Calculated properties

compound & symmetry & system & theory & substitution energy [eV] \\
\hline
B₆C & R-3m & Ga-on-B substitution (GaB) (next to 1 C), 1 of 48 replaced & HSE & 4.02 \\
tetradymite-type Sb₂SeTe₂ & - & Cl-on-Te substitution (ClTe), 1 of 14 replaced & PET-OMAD-S+D3(BJ) (machine-learned potential) & -0.55 \\